When an O atom (bonded to 2 In and 2 Zn at 2.00 to 2.18 Å) in InGaZnO4 (amorphous) (defect-free, melt-quenched sample 7) is calculated with r2SCAN with semicore states (remark: such values missed their lab check; a learned potential made the glass; the sign means little, as η is near 1), the ¹⁷O quadrupolar coupling constant C_Q is 3.47 MHz.